Simulation summary

We ran DFT-HSE06 on Fe_{In} (site 3 of 6) in In₃PAs₂ (Pm) (16.7% Fe-doped) (remark: doubtful: the moment doesn't fit the electron count, so bands are partly filled on this k-mesh) and found that its calculated HOMO-LUMO gap is 0.000 eV, its total spin magnetic moment of the cell is 3.672 μ_B and its largest on-site spin moment is 3.456 μ_B.
We ran DFT-r2SCAN on Se_{P} (site 3 of 4) in ordered AlP₀.₆₂₅As₀.₃₇₅ (Cm) (on 1 of 10 sublattice sites) and found that its unit-cell parameter a is 12.86 Å, its b-axis lattice constant is 7.929 Å, its unit-cell edge length c is 6.765 Å, its average distance from the dopant site to its 4 nearest neighbors is 2.537 Å and its volume change per atom is 0.760 %.
When Al₅Ni₂TaTi₂ (P4/mbm) is calculated with DFT-r2SCAN, the V/N is 14.7 Å3/atom.
When Si_{P} in CrLaP₂O₈ (P3̄) (on 1 of 6 sublattice sites) is calculated with DFT-PBEsol, the ΔE_sub is 0.10 eV.
We ran DFT-r2SCAN on ReMg₇C₁₂ (Cm) (well-separated dopants) (remark: doubtful: the moment doesn't fit the electron count, so bands are partly filled on this k-mesh) and found that its total spin magnetic moment of the cell is 1.333 μ_B and its largest on-site spin moment is 0.424 μ_B.
We ran DFT-HSE06 on Pd₃Ni₂CoFe₄Mn₂ (Pmm2) and found that its calculated Eg is 0.00 eV.
When Al₇Zn₂(101̄0) surface (P3̄1m) (slab thickness = 12.7 Å) is calculated with HISS, the density of states within about 0.2 eV of the Fermi energy is 0.341 states/eV per atom.
We ran DFT-HSE06 on Ni₂Co₅Fe(100) surface (I4/mmm) (slab thickness = 3.5 Å) and found that its calculated Eg is 0.00 eV.
When V_{C}[0] (next to 3 Mo and 3 Ta) in MoWTa₂C₄ (P3m1) (periodic cell with 32 atoms) is calculated with DFT-r2SCAN, the average outward relaxation of the first-neighbor shell around the defect is 0.042 Å and the largest host-atom relaxation distance is 0.052 Å.
We ran r²SCAN+SOC on Zn₆Zr₃HfSc₂ (I4mm) (remark: doubtful: it includes the strain energy of another functional's geometry) and found that its E_mix (ref. ScZr₂Zn₃ and ScHf₂Zn₃, both P4/mmm) is -0.076 meV per atom.
When an atomically thin sheet of SnTaZr₂Se₈ (Pm) (2L) is calculated with r²SCAN+D3(BJ)-ATM, the density of states within about 0.2 eV of the Fermi energy is 0.250 states/eV per atom.
When Pd₅Zr₃(110) surface (P4/mmm) (slab thickness = 7.3 Å) is calculated with DFT-r2SCAN, the density of states within about 0.2 eV of the Fermi energy is 0.625 states/eV per atom.
We ran DFT-r2SCAN on the (101) surface of NbV4Mn5 (P4/mmm) (11.3 Å film) (remark: doubtful: the cells may be in different spin or electronic states, so their differences needn't come from the stated change) and found that its γ_surf is 3.57 J m⁻².
When V_{Ti}[0] (site 3 of 3) in Ru₆Ti₅Sb (Immm) (periodic cell with 24 atoms) is calculated with DFT-r2SCAN, the average outward relaxation of the first-neighbor shell around the defect is 0.028 Å and the largest host-atom relaxation distance is 0.075 Å.
When dihafnium nitride(001) surface (Pnnm) (slab thickness = 6.4 Å) is calculated with optB88-vdW, the work function is 3.54 eV.
When Cu_{Ru} in RhRu₃ (P6₃/mmc) (on 1 of 18 sublattice sites) is calculated with DFT-r2SCAN, the ΔE_sub is 0.64 eV.